Calculated properties

[rSCAN] K3LiI4 (Pm-3m) (remark: doubtful: it includes the strain energy of another functional's geometry): KI–LiI mixing energy (Fm-3m endmembers as reference) = 58.44 meV per atom